Calculated properties

1,2-ethanedithiol adsorbed on a-SiO2 (4.1 OH/nm²) (surface cell area 1.45 nm²) was studied in rev-vdW-DF2//r2SCAN+rVV10 (remark: not checked against measurements; one patch of a glass that a learned potential made; the slab has a lower form), where its ΔE_ads for the molecularly adsorbed state (negative = stable) equals -0.89 eV.
Within ωB97M-V//r2SCAN+rVV10, bis(ethylcyclopentadienyl)ruthenium adsorbed on a full inhibitor layer of butyltrihydroxysilane (bound by Si(nBu)(OH)3 + NH2* → SiC4H11O3* + NH3; 3.4 per nm²) on amorphous Si3N4 surface with 4.3 NH2 nm⁻² and 4.3 NH nm⁻² (surface cell area 1.16 nm²) (remark: not checked against measurements; one patch of a glass that a learned potential made; the slab has a lower form) is found to have a ΔE_ads for the molecularly adsorbed state (negative = stable) of -1.13 eV.
Within rev-vdW-DF2//r2SCAN+rVV10, bis(cyclopentadienyl)dimethylhafnium adsorbed on a full inhibitor layer of butylphosphonic acid (bound by BuPO3H2 → PC4H10O3* + ½ H2; 5.4 per nm²) on clean W(110) (surface cell area 1.48 nm²) (remark: not checked against measurements) is found to have a ΔE_ads for the molecularly adsorbed state (negative = stable) of -0.53 eV.
Within r2SCAN+rVV10, Hf(NO3)4 adsorbed on a full inhibitor layer of (dimethylamino)trimethylsilane (bound by SiMe3(NMe2) → SiC5H14N* + ½ H2; 1.9 per nm²), less one molecule per cell, on clean Ru(0001) (surface cell area 1.57 nm²) (remark: not checked against measurements) is found to have a ΔE_ads for the molecularly adsorbed state (negative = stable) of -2.58 eV.